Calculated properties

[r²SCAN+rVV10] one H2S molecule on free-standing monolayer h-BN with a triangular nine-atom hole (six B and three N) whose 9 rim atoms each carry one H, at the transition state for passing through: longest S-H bond length in the molecule = 1.342 Å, widening of the opening (mean in-plane move of the nearest atoms away from the guest) = 0.09 Å, largest displacement of an atom of the sheet = 0.62 Å, deformation energy of the sheet = 0.11 eV, net spin moment = 0.00 μB
[r²SCAN+rVV10] single H₂S molecule on suspended graphene with one H-terminated nanopore (one six-atom ring missing, one H on each of 6 rim atoms), at the transition state for passing through: longest S-H bond length in the molecule = 1.337 Å, widening of the opening (mean in-plane move of the nearest atoms away from the guest) = 0.13 Å, largest displacement of an atom of the sheet = 1.26 Å, deformation energy of the sheet = 1.29 eV, net spin moment = 0.00 μB